{"compound": "amorphous In2O3", "system": "O atom (bonded to 3 In; to 4 In without the defect; 3.86 Å from the defect) at interstitial H (charge -1; as a hydroxyl; nearest metals In at 2.6 Å, In at 2.7 Å, In at 2.8 Å, In at 2.9 Å and In at 2.9 Å)", "method": "r2SCAN", "remark": "such values missed their lab check; a learned potential made the glass; it may ionize in a larger cell; metals trap two of the electrons, and in HSE06 such forms are almost never as stable as charge +1; includes a lasting rearrangement of the glass", "quadrupole coupling C_Q of ¹⁷O [MHz]": 2.49, "field-gradient asymmetry η": 0.43}
{"compound": "adsorbed SiICH2CHCH2 on the Si-terminated (011) facet of PtSi (axes chosen so that b < a < c)", "method": "r2SCAN+rVV10//rev-vdW-DF2", "remark": "the same calculation in rev-vdW-DF2 missed its lab check", "formation energy (against CH4(g), SiH4(g), HI(g) and H2(g)) [eV]": 0.20}
{"compound": "an O vacancy near the interface of amorphous HfO2 on amorphous InGaZn4O7", "system": "2.7 Å into the amorphous InGaZn4O7 from interface 1", "method": "HISS", "remark": "one site in one model; shallow levels aren't counted; includes a wider rearrangement of the stack; a lower structure may be missing", "stable charge across the gap of amorphous InGaZn4O7 [e]": 2}
{"compound": "O solute atom at the Σ3 (112) symmetric tilt grain boundary about [1-10] in fcc Ir", "system": "1 solute atom per 0.72 nm²", "method": "r2SCAN", "remark": "only its sign was checked against measurements", "Rice-Wang change in the work of separation per solute atom (negative if embrittling) (solute at its most stable site on either fracture surface) [eV]": -3.78, "change in the work of separation per area (solute at its most stable site on either fracture surface) [J/m²]": -0.84}
{"compound": "cubic Y2O3", "system": "Ba substituting for Y, site 8a, first coordination shell 6 × O, average site–O distance 2.28 Å", "method": "r2SCAN with HSE06 band edges + a polaron self-interaction correction", "remark": "this method missed its lab check on levels", "zero phonon line (electron capture at charge 0) [eV]": 4.52, "relaxation energy (electron capture at charge 0) [eV]": 1.14, "mean phonon energy (electron capture at charge 0) [meV]": 51, "lower bound on the Huang Rhys factor (electron capture at charge 0)": 22.2, "classical barrier to nonradiative capture (electron capture at charge 0) [eV]": 2.52, "emission width at 300 K (electron capture at charge 0) [eV]": 0.65}
{"compound": "Al", "space_group": "Fm-3m", "system": "pair of substitutional Ti and P atoms on the Al sublattice, supercell of 108 sites, pair distance 2.57 Å, ideal sites 2.82 Å apart, 4 shared host neighbours", "method": "r2SCAN", "remark": "this method missed its lab check on indium's pairs in Cu and Ag", "binding energy (positive if they attract) [eV]": 0.179}
{"compound": "α-Al2O3", "space_group": "R-3c", "system": "Sb substituting for Al, charge -1, spin 1/2, about C3 symmetry, nucleus: Al with 6 O at 1.90 to 1.94 Å, 3.13 Å from the atom with the most spin", "method": "r2SCAN on HSE06 geometries", "remark": "the isotropic part lacks core polarization", "isotropic ²⁷Al hyperfine coupling a [MHz]": -5.08, "axial ²⁷Al hyperfine coupling b (A∥ = a + 2b) [MHz]": 0.48}
{"compound": "a-InGaZnO (In:Ga:Zn = 4:2:3) with one O atom replaced by F", "system": "nearest neighbors of the original O atom: Ga (1.88 Å), Zn (2.05 Å), Zn (2.06 Å), In (2.41 Å), EF = EC, vs. ½F2 and ½O2", "method": "HSE06", "remark": "a learned potential made the glass; not checked against measurements; one site in one model", "formation energy (charge +1) [eV]": -0.42, "formation energy (charge -1) [eV]": 0.80}
{"compound": "Mo", "space_group": "Im-3m", "system": "adsorbed atomic H on the (110) surface, unreconstructed, with the step along [1-11], on the vicinal (5 4 -1) surface with terraces 11.5 Å wide, one H per 8.1 Å of step", "method": "PBEsol", "remark": "not checked against measurements; the binding is too near zero to tell its sign", "binding energy to the step (from its best terrace site to its best step site, positive if it gathers at steps) [eV]": 0.03, "change in the step energy per length (on moving the H from the terrace to the step) [meV/Å]": -3, "log10 of the ratio of its best step site's occupancy to its best terrace site's (dilute Boltzmann estimate at 25 °C)": 0.4, "log10 of the ratio of its best step site's occupancy to its best terrace site's (dilute Boltzmann estimate at 200 °C)": 0.3, "log10 of the ratio of its best step site's occupancy to its best terrace site's (dilute Boltzmann estimate at 400 °C)": 0.2}
{"compound": "Cl at the asymmetric 104° grain boundary (2 -3 5)/(-1 0 -1) in MnP-type NiSi", "system": "lowest configuration found in the search, areal density 3.16 solute atoms/nm²", "method": "PBEsol", "remark": "not checked against measurements; the solute changed the boundary's structure; a lower structure may exist", "segregation energy from its most stable site in bulk NiSi (negative if bound) (mean per solute atom) [eV]": -4.77}
{"compound": "reaction AlH(N(CH3)2)2* → Al(N(CH3)2)2* + H* on Al-terminated γ-TiAl(110)", "method": "rev-vdW-DF2", "remark": "this method puts whole depositions too far uphill", "reaction energy (each species adsorbed separately) [eV]": -0.36}
{"compound": "the gas-phase dissociation nacnac → CH3NC(CH3)CHCCH3 + NMe", "system": "parent molecule: the neutral radical of the N,N'-dimethyl-2,4-pentanediiminato ligand", "method": "ωB97M-V//ωB97X-D3(BJ)", "remark": "not checked against measurements", "bond dissociation energy at 0 K [eV]": 4.14}